Task: estimate the DFT-r2SCAN result for Y11In6Ge4 (space group I4/mmm).
Answer: mean net atomic charge of Y from Bader analysis 1.56 e, mean net atomic charge of In from Bader analysis -1.38 e and mean net atomic charge of Ge from Bader analysis -2.20 e

Q: What does DFT-r2SCAN give for Y2Pd2In (space group C2/c)?
A: The mean net atomic charge of Y from Bader analysis is 1.64 e, the mean net atomic charge of Pd from Bader analysis is -1.34 e and the mean net atomic charge of In from Bader analysis is -0.60 e.

Task: estimate the r2SCAN+rVV10 result for LaIrIn2Bi (space group P4/mmm).
Answer: mean net atomic charge of La from Bader analysis 1.51 e, mean net atomic charge of Ir from Bader analysis -1.44 e, mean net atomic charge of In from Bader analysis 0.46 e and mean net atomic charge of Bi from Bader analysis -0.98 e

Q: What does r2SCAN+rVV10 give for Pb2SbI (space group R-3m)?
A: The mean net atomic charge of Pb from Bader analysis is 0.65 e, the mean net atomic charge of Sb from Bader analysis is -0.74 e and the mean net atomic charge of I from Bader analysis is -0.57 e.

Task: estimate the DFT-r2SCAN result for BaAg2GeAs (space group I4mm).
Answer: mean net atomic charge of Ba from Bader analysis 1.31 e, mean net atomic charge of Ag from Bader analysis -0.12 e, mean net atomic charge of Ge from Bader analysis -0.25 e and mean net atomic charge of As from Bader analysis -0.82 e

Q: What does r2SCAN+rVV10 give for Ba8Rh2F (space group C2/m)?
A: The mean net atomic charge of Ba from Bader analysis is 0.59 e, the mean net atomic charge of Rh from Bader analysis is -1.90 e and the mean net atomic charge of F from Bader analysis is -0.92 e.

Q: What does DFT-r2SCAN give for Sc8RhIn3 (space group P6_3mc)?
A: The mean net atomic charge of Sc from Bader analysis is 1.33 e, the mean net atomic charge of Rh from Bader analysis is -3.44 e and the mean net atomic charge of In from Bader analysis is -2.40 e.

Task: estimate the DFT-r2SCAN result for LaB2C (space group Pbam).
Answer: mean net atomic charge of La from Bader analysis 1.50 e, mean net atomic charge of B from Bader analysis 0.47 e and mean net atomic charge of C from Bader analysis -2.45 e